Computed values

[r2SCAN] cubic Al1 Ti1 Zr2 (#225): volume = 20.1 Å³/atom
[PBEsol] monoclinic O5 Sr1 Zn4 (#12): volume = 11.4 Å³/atom
[PBEsol] orthorhombic La6 N6 Ni4 P3 Sb1 (#38): volume = 15.8 Å³/atom
[PET-MAD-S 1.6 (machine-learned potential)] hexagonal C1 Hf2 Zn1 (#194): volume = 16.0 Å³/atom